DFT results

Calculations on bismuth incorporated on the selenium sublattice (Bi<sub>Se</sub>) (site 1 of 4) in Mg<sub>3</sub>Cd<sub>3</sub>Se<sub>4</sub>Te<sub>2</sub> (P3m1) (1 in 16) with MS-PBEl (remark: doubtful: the moment doesn't fit the electron count, so bands are partly filled on this k-mesh) yield a net spin moment of the cell of 0.556 μB and a largest spin moment on one atom of 0.140 μB.

Calculations on phosphorus incorporated on the selenium sublattice (P<sub>Se</sub>) (site 1 of 2) in Ba<sub>2</sub>SiSSe<sub>3</sub> (P2<sub>1</sub>/m) (16.7% P) with DFT-PBEsol yield a net spin moment of the cell of 1 μB and a largest spin moment on one atom of 0.328 μB.

With PET-OMAD-S (machine-learned potential), we obtain for Sc<sub>3</sub>RhIn<sub>3</sub>Sn<sub>2</sub> (P-62m) a bulk modulus of 79 GPa.

Calculations on LaCu<sub>2</sub>SnSb (Cmme) with HISS yield a density of states within about 0.4 eV of the Fermi level of 0.114 states/eV per atom.

With DFT-PBEsol, we obtain for HfGaAl (P4/nmm) an energy of formation of -0.43 eV per atom.

Calculations on a neutral Rh-on-Zr antisite in MgZrRhZn (F-43m) (32-atom cell, from the pure elements) with PET-OMat-S (machine-learned potential) yield a defect formation energy of 0.94 eV.

Calculations on In<sub>6</sub>PAs<sub>5</sub> (R3) with DFT-r2SCAN yield a volume of 28.0 Å³ per atom.

Calculations on the (110) surface of BaSiF<sub>6</sub> (Fm-3m) (6.0 Å film) with DFT-r2SCAN yield an ionization potential of 8.24 eV.

Calculations on the (100) surface of Ti<sub>2</sub>Mo<sub>3</sub> (C2/m) (19.0 Å film) with WC yield a density of states within about 0.2 eV of the Fermi level of 1.076 states/eV per atom.

With vdW-DF3-opt1, we obtain for L12 TaRh3 (Pm-3m) a computed band gap of 0.00 eV.

Calculations on Te substituting for Sb in GaAlSb2 (C222) (16.7% Te) with optB88-vdW yield a density of states within about 0.4 eV of the Fermi level of 0.378 states/eV per atom.

With r2SCAN+D3(BJ), we obtain for silicon incorporated on the carbon sublattice (Si<sub>C</sub>) in H<sub>6</sub>CdI<sub>2</sub>C<sub>2</sub>N<sub>2</sub>O<sub>2</sub> (P-1) (1 in 4) a mean distance from the doped site to its nearest neighbour of 1.465 Å and a change in volume per atom of 2.221 %.